First-principles data

DFT-LDA predicts that antifluorite K2O (Fm-3m) (+1.6% uniaxial strain along [111]) has a strain energy E_s of 0.405 meV per atom and a longitudinal stress in uniaxial tension (+) or compression (−) of 0.479 GPa.
PET-MAD-S 1.6 (machine-learned potential) predicts that a freestanding sheet of VWSe₂Te₂ (uniaxial Δa/a_0 = +1.5%, with a the shortest lattice vector) has a strain energy E_s of 1.522 meV per atom and a uniaxial stress (tension positive) of 0.935 N/m.
MACE-MPA-0 (machine-learned potential) predicts that Co₂Fe₃ (Fmmm) (+2% biaxial strain parallel to (100)) has a strain energy E_s of 5.510 meV per atom and an average of the two in-plane principal stresses (tension taken as positive) of 3.881 GPa.
GFN1-xTB (tight binding) gives AlGa₂P₃ (P3m1) (+0.5% biaxial strain parallel to (112̄0)) a strain energy E_s of 0.481 meV per atom and an average of the two in-plane principal stresses (tension taken as positive) of 0.700 GPa.
MACE-MPA-0 (machine-learned potential) gives VMnN₂ (R3̄m) (under uniaxial strain of -3% in the [112̄0] direction, other dimensions fixed) a strain energy E_s of 6.282 meV per atom and a longitudinal stress in uniaxial tension (+) or compression (−) of -8.675 GPa.
SevenNet-0+D3(BJ) (machine-learned potential) predicts that Lu₂AsPO₈ (I4̄m2) (+0.8% biaxial strain parallel to (100)) has a strain energy E_s of 1.696 meV per atom and an average of the two in-plane principal stresses (tension taken as positive) of 2.773 GPa.
GFN1-xTB (tight binding) gives AlGa₅P₃As₃ (Pm) (+3.6% biaxial (010) strain at constant perpendicular cell length) a strain energy E_s of 25.78 meV per atom and an average of the two in-plane principal stresses (tension taken as positive) of 4.612 GPa.
r2SCAN meta-GGA gives Cu₃InO₂ (R3̄m) (+3.6% biaxial (0001) strain at constant perpendicular cell length) a strain energy E_s of 13.32 meV per atom and an average of the two in-plane principal stresses (tension taken as positive) of 3.707 GPa.
r2SCAN meta-GGA predicts that bismuth sodium titanate (C2/m) (+2% biaxial (100) strain at constant perpendicular cell length) has a strain energy E_s of 6.748 meV per atom and an average of the two in-plane principal stresses (tension taken as positive) of 3.706 GPa.
MACE-MPA-0 (machine-learned potential) predicts that NbTaLi₂O₆ (R3̄) (+3.6% biaxial (0001) strain at constant perpendicular cell length) has a strain energy E_s of 25.75 meV per atom and an average of the two in-plane principal stresses (tension taken as positive) of 9.360 GPa.
DFT (PBE) predicts that bismuth scandate (R3c) (-0.5% biaxial strain parallel to (0001)) has a strain energy E_s of 0.599 meV per atom and an average of the two in-plane principal stresses (tension taken as positive) of -1.395 GPa.
DFT (PBE) predicts that silver(I) selenide (Fm3̄m) (-2.4% biaxial strain parallel to (001)) has a strain energy E_s of 0.707 meV per atom and an average of the two in-plane principal stresses (tension taken as positive) of -0.227 GPa.